crystal; case; functional; remark; segregation energy from its most stable site in bulk Rh (negative if bound) (most stable site) [eV]
Ag at the (221)[1-10] Σ9 STGB of fcc Rh; 1.15 solutes per nm² of boundary; r²SCAN; this method missed its lab check; -0.35